DFT results

Formula & System & Functional & ZPVE [kJ/mol] & Coordination number of Au \\
\hline
[Au(C₂O₄)₂]− in water & square planar, singlet, ligand bound by 4 carboxyl O; ligand, in any protonation state: oxalate & B3LYP-D4/C-PCM with no outer waters & 140.6 & 4 \\